Calculated properties

B_i diffusion in AlTiN2 (I4_1/amd) (on the way B takes a site of N and pushes that atom out, in the fastest direction, within the (001) plane, under 1 bar each of B2H6 and H2, as if the solution stayed dilute and no compound formed) was studied in PBEsol + harmonic transition-state theory on rescaled r2SCAN geometries and vibrations (remark: not checked against measurements), where its log10 P (permeability in atoms/m/s, T = 100 °C) equals -54.8, its log10 P (permeability in atoms/m/s, T = 400 °C) equals -18.0 and its log10 P (permeability in atoms/m/s, T = 800 °C) equals -0.8.

Cl_i diffusion in platinum dialuminide (PtAl2) (Fm-3m) (at rest Cl takes a site of Pt and pushes that atom out, under 1 bar of Cl2, as if the solution stayed dilute and no compound formed) was studied in r2SCAN+rVV10 + harmonic transition-state theory on rescaled r2SCAN geometries and vibrations (remark: not checked against measurements; the lowest interstitial has a host atom off its site, which may take a high barrier to reach; in the undisturbed crystal it would dissolve less, bind to vacancies much more strongly and perhaps move faster; an unconverged hop may be higher; reaching this path from the most stable site may cost more), where its log10 P (permeability in atoms/m/s, T = 100 °C) equals -16.3, its log10 P (permeability in atoms/m/s, T = 400 °C) equals -0.9 and its log10 P (permeability in atoms/m/s, T = 800 °C) equals 6.3.

Ar_i diffusion in Al3Ni2 (P-3m1) (in the fastest direction, within the (001) plane, under 1 bar of Ar, as if the solution stayed dilute and no compound formed) was studied in r2SCAN+rVV10 + harmonic transition-state theory on rescaled r2SCAN geometries and vibrations (remark: not checked against measurements; one saddle of the network is mostly a move of host atoms, with an assumed prefactor; reaching this path from the most stable site may cost more), where its log10 P (permeability in atoms/m/s, T = 100 °C) equals -89.9, its log10 P (permeability in atoms/m/s, T = 400 °C) equals -43.0 and its log10 P (permeability in atoms/m/s, T = 800 °C) equals -21.2.

Br_i diffusion in trinickel aluminide (Ni3Al) (Pm-3m) (on the way Br takes a site of Ni and pushes that atom out, under 1 bar of Br2, as if the solution stayed dilute and no compound formed) was studied in r2SCAN+rVV10 + harmonic transition-state theory on rescaled r2SCAN geometries and vibrations (remark: not checked against measurements; run without spin, though r2SCAN would give the crystal moments; the small cell strains the interstitial, raising its energy; the small cell strains the saddle, raising its energy), where its log10 P (permeability in atoms/m/s, T = 100 °C) equals -70.8, its log10 P (permeability in atoms/m/s, T = 400 °C) equals -31.5 and its log10 P (permeability in atoms/m/s, T = 800 °C) equals -13.3.

F migration by the interstitial mechanism in IrSi (Pnma) (at rest F takes a site of Si and pushes that atom out, in the fastest direction, along [010], under 1 bar of F2, as if the solution stayed dilute and no compound formed) was studied in PBEsol + harmonic transition-state theory on rescaled r2SCAN geometries and vibrations (remark: not checked against measurements; the barrier along one axis is at rougher settings; one hop wasn't confirmed by a DFT saddle, so a barrier may be higher), where its log10 P (permeability in atoms/m/s, T = 100 °C) equals 1.7, its log10 P (permeability in atoms/m/s, T = 400 °C) equals 8.6 and its log10 P (permeability in atoms/m/s, T = 800 °C) equals 11.9.

Ar_i diffusion in AlTi2C (P6_3/mmc) (on the way Ar takes a site of Al and pushes that atom out, in the fastest direction, within the (001) plane, under 1 bar of Ar, as if the solution stayed dilute and no compound formed) was studied in PBEsol + harmonic transition-state theory on rescaled r2SCAN geometries and vibrations (remark: not checked against measurements; one hop wasn't confirmed by a DFT saddle, so a barrier may be higher; a lower path may have been missed), where its log10 P (permeability in atoms/m/s, T = 100 °C) equals -68.3, its log10 P (permeability in atoms/m/s, T = 400 °C) equals -31.0 and its log10 P (permeability in atoms/m/s, T = 800 °C) equals -13.6.

Within RPBE + harmonic transition-state theory on rescaled r2SCAN geometries and vibrations, F_i diffusion in tungsten carbide (WC) (P-6m2) (on the way F takes a site of C and pushes that atom out, in the fastest direction, along [001], under 1 bar each of HF and H2, as if the solution stayed dilute and no compound formed) (remark: not checked against measurements; a lower path may have been missed) is found to have a log10 P (permeability in atoms/m/s, T = 100 °C) of -103.2, a log10 P (permeability in atoms/m/s, T = 400 °C) of -49.2 and a log10 P (permeability in atoms/m/s, T = 800 °C) of -24.1.

Ar_i diffusion in hafnium nitride (HfN) (Fm-3m) (at rest Ar takes a site of N and pushes that atom out, under 1 bar of Ar, as if the solution stayed dilute and no compound formed) was studied in r2SCAN + harmonic transition-state theory (remark: not checked against measurements; the small cell strains the interstitial, raising its energy; the small cell strains the saddle, raising its energy; one saddle of the network is mostly a move of host atoms, with an assumed prefactor), where its log10 P (permeability in atoms/m/s, T = 100 °C) equals -200.7, its log10 P (permeability in atoms/m/s, T = 400 °C) equals -104.3 and its log10 P (permeability in atoms/m/s, T = 800 °C) equals -59.6.

Within r2SCAN+rVV10 + harmonic transition-state theory on rescaled r2SCAN geometries and vibrations, F_i diffusion in TaTiN2 (I4_1/amd) (in the fastest direction, nearly isotropic, under 1 bar of F2, as if the solution stayed dilute and no compound formed) (remark: not checked against measurements; the real crystal is probably full of vacancies, unlike this ideal one) is found to have a log10 P (permeability in atoms/m/s, T = 100 °C) of -11.7, a log10 P (permeability in atoms/m/s, T = 400 °C) of 1.6 and a log10 P (permeability in atoms/m/s, T = 800 °C) of 7.8.

Within r2SCAN+rVV10 + harmonic transition-state theory on rescaled r2SCAN geometries and vibrations, Ar_i diffusion in trinickel silicide (Ni3Si) (Pm-3m) (at rest Ar takes a site of Si and pushes that atom out, under 1 bar of Ar, as if the solution stayed dilute and no compound formed) (remark: not checked against measurements; the lowest interstitial has a host atom off its site, which may take a high barrier to reach; in the undisturbed crystal it would dissolve less, bind to vacancies more strongly and perhaps move faster; the small cell strains the interstitial, raising its energy; the small cell strains the saddle, raising its energy; reaching this path from the most stable site may cost more) is found to have a log10 P (permeability in atoms/m/s, T = 100 °C) of -154.6, a log10 P (permeability in atoms/m/s, T = 400 °C) of -78.9 and a log10 P (permeability in atoms/m/s, T = 800 °C) of -43.7.

B migration by the interstitial mechanism in Mo3Si (Pm-3n) (under 1 bar each of B2H6 and H2, as if the solution stayed dilute and no compound formed) was studied in r2SCAN+rVV10 + harmonic transition-state theory on rescaled r2SCAN geometries and vibrations (remark: not checked against measurements), where its log10 P (permeability in atoms/m/s, T = 100 °C) equals -21.9, its log10 P (permeability in atoms/m/s, T = 400 °C) equals 0.3 and its log10 P (permeability in atoms/m/s, T = 800 °C) equals 10.7.

N migration by the interstitial mechanism in Re (P63/mmc) (in the fastest direction, along [001], under 1 bar of N2, as if the solution stayed dilute and no compound formed) was studied in PBEsol + harmonic transition-state theory on rescaled r2SCAN geometries and vibrations (remark: the same calculation in r2SCAN missed its lab check on diffusivities), where its log10 P (permeability in atoms/m/s, T = 100 °C) equals -8.9, its log10 P (permeability in atoms/m/s, T = 400 °C) equals 3.4 and its log10 P (permeability in atoms/m/s, T = 800 °C) equals 9.3.

B_i diffusion in niobium disilicide (NbSi2) (P6_222) (in the fastest direction, within the (001) plane, under 1 bar each of B2H6 and H2, as if the solution stayed dilute and no compound formed) was studied in RPBE + harmonic transition-state theory on rescaled r2SCAN geometries and vibrations (remark: not checked against measurements), where its log10 P (permeability in atoms/m/s, T = 100 °C) equals -12.6 and its log10 P (permeability in atoms/m/s, T = 400 °C) equals 5.4.

Ar_i diffusion in tantalum (Ta) (Im-3m) (under 1 bar of Ar, as if the solution stayed dilute and no compound formed) was studied in PBEsol + harmonic transition-state theory on rescaled r2SCAN geometries and vibrations (remark: not checked against measurements), where its log10 P (permeability in atoms/m/s, T = 100 °C) equals -108.3, its log10 P (permeability in atoms/m/s, T = 400 °C) equals -53.2 and its log10 P (permeability in atoms/m/s, T = 800 °C) equals -27.7.

Within PBEsol + harmonic transition-state theory on rescaled r2SCAN geometries and vibrations, He_i diffusion in ruthenium(IV) oxide (RuO2) (P4_2/mnm) (in the fastest direction, along [001], under 1 bar of He, as if the solution stayed dilute and no compound formed) (remark: not checked against measurements; run without spin, though r2SCAN would give the crystal moments; rough, as the barrier is comparable to kT) is found to have a log10 P (permeability in atoms/m/s, T = 100 °C) of -14.2, a log10 P (permeability in atoms/m/s, T = 400 °C) of -0.8 and a log10 P (permeability in atoms/m/s, T = 800 °C) of 5.3.

F_i diffusion in diniobium nitride (Nb2N) (P-31m) (in the fastest direction, within the (001) plane, under 1 bar of F2, as if the solution stayed dilute and no compound formed) was studied in r2SCAN+rVV10 + harmonic transition-state theory on rescaled r2SCAN geometries and vibrations (remark: not checked against measurements; one hop wasn't confirmed by a DFT saddle, so a barrier may be higher; beyond the dilute limit, so only a formal value), where its log10 P (permeability in atoms/m/s, T = 100 °C) equals 21.0, its log10 P (permeability in atoms/m/s, T = 400 °C) equals 19.4 and its log10 P (permeability in atoms/m/s, T = 800 °C) equals 18.8.

C_i diffusion in molybdenum mononitride (MoN) (Pnma) (at rest C takes a site of N and pushes that atom out, in the fastest direction, along [001], under 1 bar each of CH4 and H2, as if the solution stayed dilute and no compound formed) was studied in RPBE + harmonic transition-state theory on rescaled r2SCAN geometries and vibrations (remark: not checked against measurements; the defect's cell may have distorted, which slightly raises its energy; a lower path may have been missed; reaching this path from the most stable site may cost more), where its log10 P (permeability in atoms/m/s, T = 100 °C) equals -73.0, its log10 P (permeability in atoms/m/s, T = 400 °C) equals -28.0 and its log10 P (permeability in atoms/m/s, T = 800 °C) equals -6.9.

Within RPBE + harmonic transition-state theory on rescaled r2SCAN geometries and vibrations, B_i diffusion in tungsten mononitride (WN) (Pm-3m) (under 1 bar each of B2H6 and H2, as if the solution stayed dilute and no compound formed) (remark: not checked against measurements; a lower path may have been missed; beyond the dilute limit, so only a formal value) is found to have a log10 P (permeability in atoms/m/s, T = 100 °C) of -38.4, a log10 P (permeability in atoms/m/s, T = 400 °C) of -8.7 and a log10 P (permeability in atoms/m/s, T = 800 °C) of 5.2.

N migration by the interstitial mechanism in Ti5Si3 (P63/mcm) (in the fastest direction, along [001], under 1 bar of N2, as if the solution stayed dilute and no compound formed) was studied in r2SCAN + harmonic transition-state theory (remark: not checked against measurements; beyond the dilute limit, so only a formal value), where its log10 P (permeability in atoms/m/s, T = 100 °C) equals 27.2, its log10 P (permeability in atoms/m/s, T = 400 °C) equals 22.8 and its log10 P (permeability in atoms/m/s, T = 800 °C) equals 20.8.

Within PBEsol + harmonic transition-state theory on rescaled r2SCAN geometries and vibrations, Br_i diffusion in cobalt aluminide (CoAl) (Pm-3m) (under 1 bar each of HBr and H2, as if the solution stayed dilute and no compound formed) (remark: not checked against measurements; run without spin, though r2SCAN would give the crystal moments; the small cell strains the interstitial, raising its energy; the small cell strains the saddle, raising its energy) is found to have a log10 P (permeability in atoms/m/s, T = 100 °C) of -122.0, a log10 P (permeability in atoms/m/s, T = 400 °C) of -60.1 and a log10 P (permeability in atoms/m/s, T = 800 °C) of -31.3.

Within RPBE + harmonic transition-state theory on rescaled r2SCAN geometries and vibrations, Cl_i diffusion in zirconium disilicide (ZrSi2) (Cmcm) (at rest Cl takes a site of Si and pushes that atom out, in the fastest direction, along [100], under 1 bar each of HCl and H2, as if the solution stayed dilute and no compound formed) (remark: not checked against measurements; one saddle of the network is mostly a move of host atoms, with an assumed prefactor; reaching this path from the most stable site may cost more) is found to have a log10 P (permeability in atoms/m/s, T = 100 °C) of -65.7, a log10 P (permeability in atoms/m/s, T = 400 °C) of -28.8 and a log10 P (permeability in atoms/m/s, T = 800 °C) of -11.6.

Within r2SCAN + harmonic transition-state theory, B_i diffusion in vanadium carbide (VC) (Fm-3m) (under 1 bar each of B2H6 and H2, as if the solution stayed dilute and no compound formed) (remark: not checked against measurements; run without spin, though r2SCAN would give the crystal moments) is found to have a log10 P (permeability in atoms/m/s, T = 100 °C) of -25.9, a log10 P (permeability in atoms/m/s, T = 400 °C) of -2.0 and a log10 P (permeability in atoms/m/s, T = 800 °C) of 9.1.

Br_i diffusion in ditantalum nitride (Ta2N) (P-31m) (in the fastest direction, within the (001) plane, under 1 bar each of HBr and H2, as if the solution stayed dilute and no compound formed) was studied in RPBE + harmonic transition-state theory on rescaled r2SCAN geometries and vibrations (remark: not checked against measurements; the lowest interstitial has a host atom off its site, which may take a high barrier to reach; in the undisturbed crystal it would dissolve less, bind to vacancies more strongly and perhaps move faster; the small cell strains the interstitial, raising its energy; the small cell strains the saddle, raising its energy; reaching this path from the most stable site may cost more), where its log10 P (permeability in atoms/m/s, T = 100 °C) equals -104.9, its log10 P (permeability in atoms/m/s, T = 400 °C) equals -51.1 and its log10 P (permeability in atoms/m/s, T = 800 °C) equals -26.0.

B_i diffusion in vanadium disilicide (VSi2) (P6_222) (in the fastest direction, along [001], under 1 bar each of B2H6 and H2, as if the solution stayed dilute and no compound formed) was studied in PBEsol + harmonic transition-state theory on rescaled r2SCAN geometries and vibrations (remark: not checked against measurements; reaching this path from the most stable site may cost more), where its log10 P (permeability in atoms/m/s, T = 100 °C) equals -19.6 and its log10 P (permeability in atoms/m/s, T = 400 °C) equals 1.5.

O_i diffusion in Nb4N3 (I4/mmm) (at rest O takes a site of N and pushes that atom out, in the fastest direction, within the (001) plane, under 1 bar of O2, as if the solution stayed dilute and no compound formed) was studied in PBEsol + harmonic transition-state theory on rescaled r2SCAN geometries and vibrations (remark: not checked against measurements; the lowest interstitial has a host atom off its site, which may take a high barrier to reach; in the undisturbed crystal it would dissolve less, bind to vacancies more strongly and perhaps move faster; one saddle of the network is mostly a move of host atoms, with an assumed prefactor; a lower path may have been missed; reaching this path from the most stable site may cost more; beyond the dilute limit, so only a formal value), where its log10 P (permeability in atoms/m/s, T = 100 °C) equals 6.9, its log10 P (permeability in atoms/m/s, T = 400 °C) equals 11.9 and its log10 P (permeability in atoms/m/s, T = 800 °C) equals 14.2.

Cl migration by the interstitial mechanism in CoSi (P213) (under 1 bar each of HCl and H2, as if the solution stayed dilute and no compound formed) was studied in RPBE + harmonic transition-state theory on rescaled r2SCAN geometries and vibrations (remark: not checked against measurements; the small cell strains the interstitial, raising its energy; the small cell strains the saddle, raising its energy; one saddle of the network is mostly a move of host atoms, with an assumed prefactor; an unconverged hop may be higher; a lower path may have been missed), where its log10 P (permeability in atoms/m/s, T = 100 °C) equals -117.5, its log10 P (permeability in atoms/m/s, T = 400 °C) equals -58.0 and its log10 P (permeability in atoms/m/s, T = 800 °C) equals -30.3.

Within PBEsol + harmonic transition-state theory on rescaled r2SCAN geometries and vibrations, S_i diffusion in aluminum (Al) (Fm-3m) (under 1 bar each of H2S and H2, as if the solution stayed dilute and no compound formed) (remark: not checked against measurements; the barrier differs much at the rougher settings that chose the path) is found to have a log10 P (permeability in atoms/m/s, T = 100 °C) of -8.9, a log10 P (permeability in atoms/m/s, T = 400 °C) of 4.0 and a log10 P (permeability in atoms/m/s, T = 800 °C) of 10.1.

He_i diffusion in AlSc (Pm-3m) (under 1 bar of He, as if the solution stayed dilute and no compound formed) was studied in PBEsol + harmonic transition-state theory on rescaled r2SCAN geometries and vibrations (remark: not checked against measurements), where its log10 P (permeability in atoms/m/s, T = 100 °C) equals -26.6, its log10 P (permeability in atoms/m/s, T = 400 °C) equals -7.3 and its log10 P (permeability in atoms/m/s, T = 800 °C) equals 1.6.

Within PBEsol + harmonic transition-state theory on rescaled r2SCAN geometries and vibrations, B_i diffusion in zirconium nitride (ZrN) (Fm-3m) (at rest B takes a site of N and pushes that atom out, under 1 bar each of B2H6 and H2, as if the solution stayed dilute and no compound formed) (remark: not checked against measurements) is found to have a log10 P (permeability in atoms/m/s, T = 100 °C) of -54.6, a log10 P (permeability in atoms/m/s, T = 400 °C) of -17.7 and a log10 P (permeability in atoms/m/s, T = 800 °C) of -0.5.

Within PBEsol + harmonic transition-state theory on rescaled r2SCAN geometries and vibrations, C migration by the interstitial mechanism in TiB2 (P6/mmm) (in the fastest direction, within the (001) plane, under 1 bar each of CH4 and H2, as if the solution stayed dilute and no compound formed) (remark: not checked against measurements; one hop wasn't confirmed by a DFT saddle, so a barrier may be higher; reaching this path from the most stable site may cost more) is found to have a log10 P (permeability in atoms/m/s, T = 100 °C) of -67.9, a log10 P (permeability in atoms/m/s, T = 400 °C) of -25.5 and a log10 P (permeability in atoms/m/s, T = 800 °C) of -5.7.

Br migration by the interstitial mechanism in Al3Sc (Pm-3m) (at rest Br takes a site of Al and pushes that atom out, under 1 bar of Br2, as if the solution stayed dilute and no compound formed) was studied in r2SCAN + harmonic transition-state theory (remark: not checked against measurements; the small cell strains the saddle, raising its energy), where its log10 P (permeability in atoms/m/s, T = 100 °C) equals -60.6, its log10 P (permeability in atoms/m/s, T = 400 °C) equals -25.8 and its log10 P (permeability in atoms/m/s, T = 800 °C) equals -9.6.

N_i diffusion in tantalum disilicide (TaSi2) (P6_222) (in the fastest direction, within the (001) plane, under 1 bar of N2, as if the solution stayed dilute and no compound formed) was studied in PBEsol + harmonic transition-state theory on rescaled r2SCAN geometries and vibrations (remark: not checked against measurements; a lower path may have been missed), where its log10 P (permeability in atoms/m/s, T = 100 °C) equals -15.0, its log10 P (permeability in atoms/m/s, T = 400 °C) equals -0.6 and its log10 P (permeability in atoms/m/s, T = 800 °C) equals 6.3.